Computed values

- low-density amorphous InGaZnO₄ (4.75 g/cm³), O atom (bonded to 2 In, 1 Ga and 1 Zn at 1.88 to 2.31 Å), defect-free, melt-quenched sample 2: LAK on r²SCAN geometries (remark: such values missed their lab check; a learned potential made the glass) ¹⁷O C_Q -2.23 MHz